Computed values

Br-covered Si(001)-2×1, neutral Al atom on Si's site, 2.36 nm² cell by HSE06-D3(BJ)//r2SCAN+rVV10 (remark: r2SCAN+rVV10 missed its lab check; its electronic state is in doubt) → E_seg(9→6), negative = favourable -0.02 eV, ΔE_seg (ninth layer to top layer, Br of that site removed as ½ Br₂), negative if favourable 0.95 eV